Formula, Case, Method, Remark, Arrhenius activation energy for reaction from the adsorbed state (250 °C) [eV], log10 of the pre-exponential factor for the reaction from the adsorbed state in s⁻¹ at 250 °C, log10 of the rate constant from the adsorbed state in s⁻¹ at 250 °C, log10 of the back-reaction rate constant in s⁻¹ at 250 °C, Arrhenius activation energy for desorption of the gaseous product at 250 °C [eV], log10 of the frequency factor for desorption of the gaseous product in s⁻¹ at 250 °C
a-HfO2 with a surface OH coverage of 6.7 per nm², "reaction O-H* + HfCp(OMe)3 → O-Hf(C5H5)(OMe)2* + MeOH (HfCp(OMe)3 = (cyclopentadienyl)trimethoxohafnium) at a full inhibitor layer of butanethiol (bound by BuSH + OH* → C4H9S* + H2O; 3.3 per nm²), less one molecule per cell,, surface cell area 1.19 nm², p = 10 Pa", transition-state theory on r2SCAN+rVV10, not checked against measurements; one patch of a glass that a learned potential made; with estimated vibrations, 0.66, 13.1, 6.7, 13.0, 0.49, 17.0